Q: What does hybrid DFT (HSE06) give for BaNbO2N (space group Pmma)?
A: The ΔEf is -2.33 eV per atom.